DFT results

Q: What does r2SCAN+SOC give for the (100) surface of titanium tantalum germanide (TiTa$_2$Ge$_2$) (#127) (film thickness 6.7 Å) (remark: doubtful: it includes the strain energy of another functional's geometry)?
A: The surface energy is 2.55 J/m².

Task: estimate the r²SCAN result for the (110) surface of rubidium potassium sodium antimonide (RbKNaSb) (#216) (film thickness 8.6 Å).
Answer: VBM depth below vacuum 2.22 eV

Task: estimate the r²SCAN result for the (100) surface plane of CeAu4Zn2 intermetallic (I4/mmm, no. 139) (film thickness 10.4 Å).
Answer: DOS within ~0.2 eV of E$_F$ 0.360 states/eV per atom, spin polarization near the Fermi level 36.16 % and largest single-site spin moment (m$_{max}$) 1.032 μ_B

Q: What does PBEsol give for the (100) surface of Cs3AgF4 (Immm) (6.0 Å film)?
A: The VBM depth below vacuum is 2.84 eV.

Q: What does LDA give for uranium manganese phosphide (UMn$_4$P$_2$) (#136)?
A: The DOS within ~0.4 eV of E$_F$ is 1.465 states/eV per atom.

Q: What does PET-OMAD-S (machine-learned potential) give for a neutral zinc vacancy in intermetallic VPd$_2$Zn (#123) (32-atom simulation cell, with respect to the elemental phases)?
A: The formation enthalpy is 1.50 eV.

Q: What does r²SCAN give for intermetallic Ba$_3$Sr$_2$Pd (100) (#71) (film thickness 8.7 Å)?
A: The theoretical electronic band gap is 0.00 eV.

Task: estimate the HSE03 result for sulfur on the selenium site (site 1 of 3) in a sheet of W$_2$Se$_3$Te (5.56% S-doped) (remark: doubtful: the result may owe much to the strain of another method's geometry).
Answer: VBM depth below vacuum 5.34 eV